Calculations on monoclinic Cr8NaK2O17 (space group No. 8) with r²SCAN yield a largest spin moment on one atom of 2.630 μB. With r²SCAN, we obtain for trigonal FeAu2ScO4 (space group No. 164) (remark: not the ground state) a largest spin moment on one atom of 4.110 μB. With GGA-PBE, we obtain for tetragonal PdRuCu6N2 (space group No. 123) (remark: doubtful) a largest spin moment on one atom of 1.429 μB. With PBE+U, we obtain for orthorhombic CrNiCsF6 (space group No. 74) a largest spin moment on one atom of 2.900 μB.